First-principles data

Within DFT-r2SCAN, Sr2ZnRuO6 (I4/m, #87) is found to have a site moments (Ru) of 1.08 μB.